Calculated properties

According to r2SCAN+rVV10, the band of the antisymmetric C-H stretch of CH3 bonded to Al (2 modes per cell) at the reacting site after the step AlMe3 → AlMe2* + Me* on clean Ru(0001) (1.0 nm² surface cell) (remark: not checked against measurements; the product may have lower forms) has an IR band intensity per simulation cell (electric field along the surface normal) of 0.9 km/mol.
According to r2SCAN+rVV10, a Zn atom (bonded to 2 C, and to 2 O of the surface) of intact adsorbed ZnEt2 on bare monoclinic ZrO2(-111) (coverage 0.75 per nm²) has a shortest Zn-C bond distance of 1.99 Å, a maximum bond distance r_max(Zn–C) of 2.03 Å, a shortest Zn–O_surf bond distance of 2.09 Å, a length of the longest bond from zinc to surface oxygen of 2.24 Å and a Δz above the uppermost heavy atom of the adsorbate-free surface of 1.2 Å.
At the RPBE level, a single Ti adatom on Nb(100) (remark: the same calculation in r2SCAN+rVV10 missed its lab check on barriers; functionals disagree on its spin) shows a surface migration energy by the hopping mechanism, easiest direction of 0.514 eV.
According to HSE06 on r2SCAN geometries, a Ga atom (bonded to 4 O; 3.92 Å from the defect) at interstitial H (charge -1; as a hydroxyl; nearest metals Zn at 2.4 Å, Zn at 2.4 Å, Zn at 2.6 Å, Zn at 2.7 Å and Zn at 3.2 Å) in amorphous gallium zinc oxide with an atomic Ga:Zn ratio of 1:1 (remark: such values missed their lab check; a learned potential made the glass; metals trap two of the electrons; includes a lasting rearrangement of the glass) has a ⁷¹Ga quadrupole coupling constant (C_Q) of -9.9 MHz.